formula  space group  theory  result
CsH5Rb4  Immm  r2SCAN+rVV10  hole mass along the b-axis 1.1 m_e; hole effective mass along [100] 1.1 m_e; c-axis hole effective mass 1.2 m_e
CaGa3LaO7  Cmm2  DFT-r2SCAN  hole mass along the b-axis 1.1 m_e; hole effective mass along [100] 4.8 m_e; c-axis hole effective mass 5.8 m_e
VO (vanadium monoxide)  Pmmn  r2SCAN+U  hole mass along the b-axis 2.7 m_e; hole effective mass along [100] 3.1 m_e; c-axis hole effective mass 38 m_e
C28H28Br2Cd2N4O10  P-1  r2SCAN+rVV10  hole effective mass at 9° from the c axis 48 m_e